Computed values

HSEsol gives GaInNa2Te4 (I-4) (P = 8 GPa) a calculated band gap of 0.9 eV.